Simulation summary

substrate-free ZrO2 film 8 cation layers thick, cut parallel to the (-101) plane of the monoclinic P21/c crystal, 35 Å² surface cell, 2 × (one O swapped for 2 F) on each of the top and bottom faces / r²SCAN+rVV10 (remark: not checked against measurements) / change from the bulk in the spacing between cation layers 1 and 2 (counted from the surface, mean of both faces): -5.2 % / change from the bulk in the spacing between cation layers 2 and 3 (counted from the surface, mean of both faces): 2.4 % / change from the bulk in the spacing between cation layers 3 and 4 (counted from the surface, mean of both faces): -0.7 % / change from the bulk in the spacing between cation layers 4 and 5 (counted from the surface, mean of both faces): -1.2 %
substrate-free Hf0.5Zr0.5O2 film 6 cation layers thick, cut parallel to the (100) plane of the monoclinic P21/c crystal, Hf/Zr in alternate layers, double-sided adsorption, 2 HF per side, cell area 27 Å² / r²SCAN+rVV10 (remark: not checked against measurements) / change from the bulk in the spacing between cation layers 1 and 2 (counted from the surface, mean of both faces): 0.3 % / change from the bulk in the spacing between cation layers 2 and 3 (counted from the surface, mean of both faces): 0.0 % / change from the bulk in the spacing between cation layers 3 and 4 (counted from the surface, mean of both faces): 0.0 %
free-standing (110) slab of polar orthorhombic (Pca21) HfO2 with 8 cation layers, polar axis ∥ c, double-sided H2O adsorption at 3 per 36 Å² per face / r²SCAN+rVV10 (remark: not checked against measurements) / change from the bulk in the spacing between cation layers 1 and 2 (counted from the surface, mean of both faces): 2.3 % / change from the bulk in the spacing between cation layers 2 and 3 (counted from the surface, mean of both faces): -1.4 % / change from the bulk in the spacing between cation layers 3 and 4 (counted from the surface, mean of both faces): 1.6 % / change from the bulk in the spacing between cation layers 4 and 5 (counted from the surface, mean of both faces): -0.8 %
a free-standing (001) film of 8 cation layers cut from anatase (I41/amd) TiO2, bare / r²SCAN+rVV10 (remark: this method missed its lab check) / change from the bulk in the spacing between cation layers 1 and 2 (counted from the surface, mean of both faces): -2.7 % / change from the bulk in the spacing between cation layers 2 and 3 (counted from the surface, mean of both faces): 0.4 % / change from the bulk in the spacing between cation layers 3 and 4 (counted from the surface, mean of both faces): -0.2 % / change from the bulk in the spacing between cation layers 4 and 5 (counted from the surface, mean of both faces): -0.4 %